We ran LAK on r²SCAN geometries on an In atom (bonded to 6 O at 2.14 to 2.28 Å) in amorphous In2O3 (defect-free, quenched sample 3) (remark: such values missed their lab check, which had only other elements; a learned potential made the glass) and found that its quadrupole coupling C_Q of ¹¹⁵In is 117 MHz.
When an In atom (bonded to 6 O at 2.11 to 2.54 Å) in indium gallium oxide (amorphous, 3 In per 1 Ga) (defect-free quenched configuration #4) is calculated with r²SCAN (remark: such values missed their lab check, which had only other elements; a learned potential made the glass), the quadrupole coupling C_Q of ¹¹⁵In is -229 MHz and the field-gradient asymmetry η is 0.73.
When an In atom (bonded to 5 O; 2.63 Å from the defect) at interstitial H (charge -1; as a hydroxyl; nearest metals In at 2.6 Å, In at 2.6 Å, In at 2.6 Å, In at 2.7 Å and In at 3.4 Å) in amorphous In-Ga-Zn oxide (In:Ga:Zn = 10:1:1) is calculated with LAK on r²SCAN geometries (remark: such values missed their lab check, which had only other elements; a learned potential made the glass; it may ionize in a larger cell; metals trap two of the electrons, and in HSE06 such forms are almost never as stable as charge +1), the quadrupole coupling C_Q of ¹¹⁵In is 148 MHz.
We ran r²SCAN with semicore states on an In atom (bonded to 6 O at 2.11 to 2.32 Å) in In-Ga-Zn oxide (amorphous, 4:1:1 metal atomic ratio) (defect-free quenched configuration #4) (remark: such values missed their lab check, which had only other elements; a learned potential made the glass) and found that its quadrupole coupling C_Q of ¹¹⁵In is -246 MHz.
When an In atom (bonded to 5 O; to 6 O without the defect; 2.38 Å from the defect) at an O vacancy (charge 0; the missing O was bonded to 1 In, 1 Ga and 2 Zn; nearest metals Ga at 1.7 Å, Zn at 1.8 Å, Zn at 2.3 Å, In at 2.4 Å and Zn at 3.2 Å) in amorphous InGaZnO4 is calculated with LAK on r²SCAN geometries (remark: such values missed their lab check, which had only other elements; a learned potential made the glass), the quadrupole coupling C_Q of ¹¹⁵In is -285 MHz.
When an In atom (bonded to 6 O at 2.10 to 2.30 Å) in indium zinc oxide (amorphous, 2 In per 1 Zn) (defect-free quenched configuration #1) is calculated with r²SCAN with semicore states (remark: such values missed their lab check, which had only other elements; a learned potential made the glass), the quadrupole coupling C_Q of ¹¹⁵In is -190 MHz.
We ran LAK on r²SCAN geometries on an In atom (bonded to 5 O; 3.13 Å from the defect) at interstitial H (charge +1; as a hydroxyl; nearest metals In at 2.5 Å, Ga at 2.7 Å, In at 2.7 Å, In at 2.8 Å and In at 3.1 Å) in In-Ga-Zn oxide (amorphous, 2:1:1 metal atomic ratio) (remark: such values missed their lab check, which had only other elements; a learned potential made the glass) and found that its quadrupole coupling C_Q of ¹¹⁵In is -231 MHz.
We ran HSE06 on r²SCAN geometries on an In atom (with a share of the trapped electrons; neighbours O at 2.16, 2.16, 2.21, 2.29 and 2.29 Å; nearest metal In at 2.96 Å; 1.89 Å from the defect) at an O vacancy (charge 0; the missing O was bonded to 2 In and 1 Ga; nearest metals In at 1.7 Å, In at 1.9 Å, Ga at 2.3 Å, In at 3.3 Å and In at 3.7 Å) in amorphous In-Ga-Zn oxide (In:Ga:Zn = 3:1:2) (remark: such values missed their lab check, which had only other elements; a learned potential made the glass; it may ionize in a larger cell) and found that its quadrupole coupling C_Q of ¹¹⁵In is 159 MHz and its field-gradient asymmetry η is 0.16.